Within rev-vdW-DF2, PtSi2 in Pnnm (remark: doubtful: the k-mesh, or the interpolation on it, may be too coarse) is found to have a DOS near EF (about ±0.4 eV) of 0.318 states/eV per atom.